First-principles data

Task: estimate the MACE-MPA-0 (machine-learned potential) result for IrPtCu₆ in P-6m2, hexagonal.
Answer: VRH shear modulus G 49.66 GPa, aggregate Young's modulus Y (VRH) 135.1 GPa, single-crystal elastic constant C11 237.2 GPa, single-crystal elastic constant C12 145.9 GPa, single-crystal elastic constant C13 101.4 GPa and single-crystal elastic constant C33 274.2 GPa

Task: estimate the PBE result for Co₃Fe₂Ni in Pmm2, orthorhombic (remark: doubtful: it includes the strain energy of another functional's geometry).
Answer: enthalpy of formation 0.03 eV atom⁻¹

Q: What does PBE+U give for Rb2K2Cr2O5 in P21/c?
A: The total magnetic moment per atom is 0.55 μB/atom.

Task: estimate the PBEsol result for Pb₂GeSe₃ in P-3m1, trigonal (+1% biaxial strain in the (10-10) plane, other dimensions held).
Answer: average distance from each atom to its closest neighbor 2.936 angstrom, d_min(Ge–first shell) 2.837 angstrom and distance from Ge to its farthest first-shell neighbor 2.854 angstrom

Experiment gives CaS (Fm-3m) a smallest direct gap of 5.34 eV (NaCl structure, 2 K, at X).
Task: estimate the GW (G0W0@LDA) result for rock-salt CaS in Fm-3m.
Answer: computed minimum vertical band gap 5.078 eV

Q: What does PBEsol+U give for SrCaZrTiO₆ in P-42₁m, tetragonal (remark: doubtful: it includes the strain energy of another functional's geometry)?
A: The ΔE relative to the I-4 configuration is 5.498 meV atom⁻¹.

Task: estimate the GW (G0W0@PBE) result for MgZnTe2 in R3m.
Answer: computed E_g 2.55 eV

Task: estimate the PBEsol result for manganese disulfide in Pa-3, cubic (-1.5% uniaxial strain along [111]).
Answer: volume per atom 13.3 Å3/atom

Q: What does PBEsol give for Ga5AlN4As2 in P3m1?
A: The volume per atom is 14.6 Å3/atom.

Task: estimate the PET-OMAD-S+D3(BJ) (machine-learned potential) result for Ga₃AlN₄ in Pm, monoclinic (+2.4% uniaxial strain along [010]).
Answer: volume per atom 11.1 Å3/atom

Q: What does PBEsol give for GaAl₂B₂N₅ in Cm, monoclinic?
A: The d_min(N–first shell) is 1.564 angstrom and the distance from N to its farthest first-shell neighbor is 1.913 angstrom.

Q: What does r2SCAN give for CsInO₂ in P6₃/mmc, hexagonal?
A: The hole effective mass (harmonic mean over directions) is 0.995 m_0.

Q: What does LDA give for Si₃C₂ in Imm2, orthorhombic (remark: doubtful: it includes the strain energy of another functional's geometry)?
A: The enthalpy of formation is 0.43 eV atom⁻¹.

Task: estimate the LDA result for V3Ga in P63/mmc.
Answer: total magnetic moment per atom 0.00 μB/atom

Q: What does PW91 give for RhCo in R-3m, rhombohedral (+1.2% biaxial strain in the (11-20) plane)?
A: The total magnetic moment per atom is 1.12 μB/atom.

Q: What does PBEsol give for TiInP₂ in P4/mmm, tetragonal?
A: The volume per atom is 18.0 Å3/atom.